{"formula": "Fe7Co", "sg": "R-3m", "xc": "r²SCAN", "volume [Å³/atom]": 12}